Computed values

cobalt (Co) (space group P63/mmc), in uniaxial strain normal to (10-10), lateral lattice held by RPBE (remark: past the first instability in PBEsol) -> true stress σ at a tensile strain of 33% 29.7 GPa, true stress σ at a tensile strain of 36% 29.0 GPa
molybdenum (Mo) (space group Im-3m), ordered alloy with Y substituting for 1 of 16 Mo atoms, neutral Mo15Y cell of symmetry Pm-3m, in tension along [100], other stresses relaxed by RPBE -> true stress σ at a tensile strain of 15% 21.5 GPa, true stress σ at a tensile strain of 17.5% 20.2 GPa
W (space group Im-3m), ordered alloy with Cu on 1 of 16 W sites, neutral W15Cu cell of symmetry Pm-3m, in tension along [100], other stresses relaxed by DFT (r2SCAN) -> true stress σ at a tensile strain of 13.8% 25.4 GPa, true stress σ at a tensile strain of 15% 25.3 GPa, true stress σ at a tensile strain of 16.2% 24.8 GPa, true stress σ at a tensile strain of 17.5% 23.8 GPa
gallium arsenide (GaAs) (space group F-43m), ordered alloy with C substituting for 1 of 8 Ga atoms, neutral Ga7CAs8 cell of symmetry F-43m, in tension along [111], other stresses relaxed by RPBE (remark: the structure may change to another form before the highest stress) -> true stress σ at a tensile strain of 10.9% 4.97 GPa, true stress σ at a tensile strain of 11.6% 5.25 GPa, true stress σ at a tensile strain of 12.2% 5.52 GPa, true stress σ at a tensile strain of 13.4% 5.99 GPa, true stress σ at a tensile strain of 15.9% 6.66 GPa
cobalt monosilicide (CoSi) (space group P213), B20 structure, in tension along [100], other stresses relaxed by RPBE -> true stress σ at a tensile strain of 15% 18.4 GPa, true stress σ at a tensile strain of 17.5% 19.5 GPa, true stress σ at a tensile strain of 20% 20.5 GPa, true stress σ at a tensile strain of 22.5% 21.1 GPa, true stress σ at a tensile strain of 25% 21.3 GPa, true stress σ at a tensile strain of 27.5% 21.1 GPa
silicon carbide (SiC) (space group P63mc), wurtzite structure, in tension along [2-1-10], other stresses relaxed by RPBE -> true stress σ at a tensile strain of 30% 55.4 GPa, true stress σ at a tensile strain of 32.5% 54.8 GPa, true stress σ at a tensile strain of 35% 53.7 GPa
CuI (space group F-43m), in tension along [100], other stresses relaxed by RPBE -> true stress σ at a tensile strain of 15% 3.89 GPa, true stress σ at a tensile strain of 17.5% 4.56 GPa, true stress σ at a tensile strain of 20% 5.23 GPa, true stress σ at a tensile strain of 22.5% 5.88 GPa, true stress σ at a tensile strain of 25% 6.50 GPa, true stress σ at a tensile strain of 27.5% 7.10 GPa
barium fluoride (BaF2) (space group Fm-3m), fluorite-type structure, in tension along [100], other stresses relaxed by DFT-PBEsol -> true stress σ at a tensile strain of 15% 11.2 GPa
niobium nitride (NbN) (space group Fm-3m), under a constant hydrostatic pressure of 4 GPa, in tension along [111], other stresses relaxed, stress and strain counted from the hydrostatic state by RPBE (remark: in r2SCAN the structure is unstable, or nearly so, even before it's strained) -> true stress σ at a tensile strain of 30% 67.2 GPa, true stress σ at a tensile strain of 32.5% 73.0 GPa, true stress σ at a tensile strain of 35% 78.5 GPa, true stress σ at a tensile strain of 37.5% 83.3 GPa, true stress σ at a tensile strain of 40% 87.3 GPa, true stress σ at a tensile strain of 42.5% 90.6 GPa
osmium (Os) (space group P63/mmc), in tension along [10-10], other stresses relaxed by RPBE -> true stress σ at a tensile strain of 1% 5.98 GPa, true stress σ at a tensile strain of 2.5% 14.1 GPa, true stress σ at a tensile strain of 5% 25.5 GPa, true stress σ at a tensile strain of 7.5% 34.4 GPa, true stress σ at a tensile strain of 10% 41.0 GPa, true stress σ at a tensile strain of 12.5% 45.3 GPa
nickel monosilicide (NiSi) (space group Pnma), MnP-type structure, axes b < a < c, in uniaxial strain normal to (010), lateral lattice held by DFT-PBEsol (remark: not well converged with the k-mesh, so an early peak may not be real; past the first instability in r2SCAN) -> true stress σ at a tensile strain of 15% 27.3 GPa, true stress σ at a tensile strain of 18% 30.2 GPa, true stress σ at a tensile strain of 21% 32.4 GPa, true stress σ at a tensile strain of 24% 34.2 GPa, true stress σ at a tensile strain of 27% 35.5 GPa, true stress σ at a tensile strain of 30% 36.4 GPa
Rh (space group Fm-3m), under a constant hydrostatic pressure of 4 GPa, in tension along [111], other stresses relaxed, stress and strain counted from the hydrostatic state by DFT (r2SCAN) (remark: run without spin, though a magnetic state lies lower at the highest stress; past the first instability in r2SCAN) -> true stress σ at a tensile strain of 25% 42.6 GPa, true stress σ at a tensile strain of 27.5% 41.5 GPa
silica (SiO2) (space group P41212), α-cristobalite structure, in tension along [110], other stresses relaxed by DFT (r2SCAN) (remark: the structure may change to another form before the highest stress; past the first instability in r2SCAN) -> true stress σ at a tensile strain of 15% 10.0 GPa, true stress σ at a tensile strain of 15.3% 10.4 GPa, true stress σ at a tensile strain of 15.6% 10.8 GPa, true stress σ at a tensile strain of 16.2% 11.5 GPa, true stress σ at a tensile strain of 17.5% 13.1 GPa, true stress σ at a tensile strain of 20% 16.6 GPa
zirconia (ZrO2) (space group P21/c), baddeleyite structure, axes a < b < c, β = 99°, in tension along [100], other stresses relaxed by DFT (r2SCAN) -> true stress σ at a tensile strain of 11.2% 24.5 GPa, true stress σ at a tensile strain of 11.9% 25.6 GPa, true stress σ at a tensile strain of 12.2% 26.0 GPa
tungsten disilicide (WSi2) (space group I4/mmm), C11b structure, in tension along [111], other stresses relaxed by DFT (r2SCAN) -> true stress σ at a tensile strain of 1% 5.16 GPa, true stress σ at a tensile strain of 2.5% 12.3 GPa, true stress σ at a tensile strain of 5% 22.3 GPa, true stress σ at a tensile strain of 7.5% 29.8 GPa, true stress σ at a tensile strain of 10% 35.4 GPa
tantalum carbide (TaC) (space group Fm-3m), in tension along [110], other stresses relaxed by DFT (r2SCAN) (remark: past the first instability in r2SCAN) -> true stress σ at a tensile strain of 25% 58.1 GPa, true stress σ at a tensile strain of 27.5% 59.6 GPa, true stress σ at a tensile strain of 30% 61.3 GPa, true stress σ at a tensile strain of 32.5% 62.6 GPa, true stress σ at a tensile strain of 35% 63.2 GPa, true stress σ at a tensile strain of 37.5% 63.4 GPa